Relaxed structures from a DFT study of the reaction AlH(CH3)2* → AlH(CH3)* + CH3* on Al-terminated Al3Ta(110) precovered with 8.6 CH3 per nm²

They can include metastable forms and reference structures, such as a clean host or a free molecule. Learned potentials proposed many of the starting structures, and made any amorphous part.

A slab (Al66C12H36Ta18), relaxed in rev-vdW-DF2 with the first 48 atoms held:
132
Lattice="10.8783 0 0 -2.7196 12.8247 0 0 0 25" pbc="T T F"
Al 1.36 2.138 6
Al 4.079 2.138 6
Al 6.799 2.138 6
Al 9.518 2.138 6
Al -1.36 6.412 6
Al 1.36 6.412 6
Al 4.079 6.412 6
Al 6.799 6.412 6
Al -1.36 10.687 6
Al 1.36 10.687 6
Al 4.079 10.687 6
Al 6.799 10.687 6
Al 0 0 7.36
Ta 2.72 0 7.36
Al 5.439 0 7.36
Ta 8.159 0 7.36
Ta 0 4.275 7.36
Al 2.72 4.275 7.36
Ta 5.439 4.275 7.36
Al 8.159 4.275 7.36
Al 0 8.55 7.36
Ta 2.72 8.55 7.36
Al 5.439 8.55 7.36
Ta 8.159 8.55 7.36
Al 1.36 2.138 8.72
Al 4.079 2.138 8.72
Al 6.799 2.138 8.72
Al 9.518 2.138 8.72
Al -1.36 6.412 8.72
Al 1.36 6.412 8.72
Al 4.079 6.412 8.72
Al 6.799 6.412 8.72
Al -1.36 10.687 8.72
Al 1.36 10.687 8.72
Al 4.079 10.687 8.72
Al 6.799 10.687 8.72
Ta 0 0 10.079
Al 2.72 0 10.079
Ta 5.439 0 10.079
Al 8.159 0 10.079
Al 0 4.275 10.079
Ta 2.72 4.275 10.079
Al 5.439 4.275 10.079
Ta 8.159 4.275 10.079
Ta 0 8.55 10.079
Al 2.72 8.55 10.079
Ta 5.439 8.55 10.079
Al 8.159 8.55 10.079
Al 1.37 2.16 11.438
Al 4.092 2.156 11.386
Al 9.503 2.165 11.436
Al 1.348 6.41 11.445
Al -1.371 10.667 11.378
Al 6.814 10.724 11.39
Al 6.789 2.111 11.474
Al 4.074 6.4 11.459
Al 6.792 6.391 11.467
Al 9.495 6.417 11.453
Al 1.355 10.674 11.456
Al 4.093 10.671 11.479
Ta 2.722 0 12.703
Ta -0.011 4.294 12.695
Ta 2.691 8.528 12.683
Ta 8.198 0.019 12.794
Ta 5.404 4.243 12.816
Ta 8.138 8.533 12.832
Al 0.034 0.156 12.893
Al 2.67 4.328 12.871
Al 5.415 8.534 12.933
Al 8.142 4.265 12.969
Al 0.011 8.494 12.96
Al 2.742 12.679 13.027
Al 6.725 10.7 13.944
Al 4.067 2.009 13.974
Al -1.35 10.775 13.96
Al 9.568 2.326 14.231
Al 4.034 6.67 14.249
Al 6.851 1.971 14.256
Al 1.377 2.134 14.258
Al 1.378 6.311 14.261
Al 6.782 6.292 14.288
Al -1.32 6.389 14.263
Al 3.955 10.431 14.299
Al 1.291 10.619 14.267
H 5.004 4.419 14.975
H 8.166 8.587 15.074
H 8.556 0.142 15.171
C 4.353 3.53 15.256
C 8.535 9.63 15.333
C 6.518 12.105 15.365
H 3.389 3.954 15.545
H 7.498 12.53 15.623
H -1.458 9.401 15.945
H 7.778 10.048 16.014
H 4.854 3.126 16.142
C 6.467 1.511 16.19
C 1.671 1.875 16.24
C 9.428 2.64 16.221
C 7.089 5.641 16.178
C 1.692 5.777 16.191
C -1.054 6.897 16.209
C 4.456 7.093 16.172
C 0.886 10.763 16.248
H 6.073 11.612 16.238
H 5.5 0.993 16.305
H 8.035 5.093 16.27
H 5.327 7.754 16.285
C 4.107 10.408 16.303
H 2.654 1.421 16.438
H 6.282 4.942 16.438
H 0.937 5.01 16.416
H 2.674 5.348 16.41
H -0.233 7.613 16.353
H 7.246 0.815 16.532
H 8.485 3.127 16.497
H -0.633 3.331 16.475
H 3.572 7.655 16.502
H -0.109 11.183 16.463
H 0.911 1.174 16.621
H 8.91 7.354 16.602
H 3.283 9.781 16.671
H 5.037 9.954 16.675
H 1.617 11.457 16.692
H 9.535 1.736 16.838
H 1.594 2.805 16.822
H -0.839 6.011 16.82
H 4.589 6.231 16.836
H 0.977 9.795 16.768
H 3.994 11.406 16.751
H 6.481 2.367 16.882
H 7.091 6.441 16.93
H 1.554 6.619 16.884
